F8HfSi (Pnma) by r²SCAN+rVV10 → mean atomic volume 11.1 Å³ per atom
Ta4Si (Ccce) by r²SCAN → mean atomic volume 17.2 Å³ per atom